Task: estimate the r2SCAN result for RuCo5 (space group Cm, monoclinic).
Answer: number of electrons in occupied 3d states per Co atom 7.7, occupied Co 3d band centre relative to EF -2.68 eV, number of electrons in occupied 4d states per Ru atom 7.4 and occupied Ru 4d band centre relative to EF -3.12 eV